* Ba₃PtSe₂ (space group Immm): r2SCAN+rVV10 NN Ba–Pt separation 3.21 angstrom, NN Ba–Se separation 3.27 angstrom
* Ta₂Fe₃Pt (space group P6₃/mmc): DFT (r2SCAN) shortest Fe–Fe distance 2.35 angstrom, NN Fe–Pt separation 2.53 angstrom, NN Ta–Pt separation 2.88 angstrom
* Ca₂MnPd₉ (space group P4/mmm): DFT (r2SCAN) NN Mn–Pd separation 2.73 angstrom, shortest Pd–Pd distance 2.73 angstrom, NN Ca–Pd separation 2.85 angstrom
* C₂₂H₂₆CdN₈O₆ (space group P-1): r2SCAN+rVV10 NN N–H separation 1.02 angstrom, NN C–H separation 1.08 angstrom, NN O–N separation 1.24 angstrom, NN C–N separation 1.32 angstrom, NN Cd–N separation 2.28 angstrom
* C10H12N2O6SZn (space group C2/c): r2SCAN+rVV10 NN H–O separation 0.99 angstrom, NN H–C separation 1.08 angstrom, NN N–C separation 1.33 angstrom, NN O–S separation 1.48 angstrom, NN Zn–O separation 2.06 angstrom
* CsSmGeSe₄ (space group P2₁2₁2₁): r2SCAN+rVV10 NN Ge–Se separation 2.32 angstrom, NN Sm–Se separation 2.95 angstrom, NN Cs–Se separation 3.50 angstrom
* Ca₂Au₄Zn₃Ge (space group P-4m2): DFT (r2SCAN) NN Au–Zn separation 2.49 angstrom, NN Au–Ge separation 2.60 angstrom, NN Ca–Au separation 3.33 angstrom
* Sc₆Ru₅Ag (space group Immm): DFT (r2SCAN) NN Sc–Ru separation 2.73 angstrom, NN Sc–Ag separation 2.85 angstrom
* TmNi₄Au (space group F-43m): DFT (r2SCAN) shortest Ni–Ni distance 2.41 angstrom, NN Ni–Au separation 2.85 angstrom, NN Tm–Ni separation 2.85 angstrom
* Mg₂Rh₄SnGe (space group P4/mmm): DFT (r2SCAN) NN Mg–Rh separation 2.63 angstrom, NN Rh–Ge separation 2.63 angstrom, NN Rh–Sn separation 2.71 angstrom
* LuCu₂ScO₂Se₂ (space group P4mm): DFT (r2SCAN) NN Sc–O separation 2.10 angstrom, NN Lu–O separation 2.19 angstrom, NN Cu–Se separation 2.48 angstrom
* Zr₄NiCu (space group I422): DFT (r2SCAN) NN Ni–Cu separation 2.59 angstrom, NN Zr–Ni separation 2.78 angstrom
* La₃Ti₃O₈Se₂ (space group P2₁/m): r2SCAN+U NN Ti–O separation 1.78 angstrom, NN La–O separation 2.36 angstrom, NN Ti–Se separation 3.03 angstrom, NN La–Se separation 3.06 angstrom
* CsAg₂Hg₂F₇ (space group I4/mmm): DFT (r2SCAN) NN Hg–F separation 2.23 angstrom, NN Ag–F separation 2.37 angstrom, NN Cs–F separation 3.27 angstrom
* CaFeO2I (space group C2/m): r2SCAN+U NN Fe–O separation 1.89 angstrom, NN Ca–O separation 2.30 angstrom, NN Ca–I separation 3.18 angstrom
* Mg₃Rh₂Ag (space group Cmmm): DFT (r2SCAN) NN Mg–Rh separation 2.66 angstrom, NN Mg–Ag separation 2.73 angstrom